Task: estimate the hybrid DFT (HSE06) result for Sr substituting for Zr (8-fold site) in Zr5Ge3 (space group P63/mcm) (1 in 20).
Answer: DOS within ~0.4 eV of EF 0.389 states/eV per atom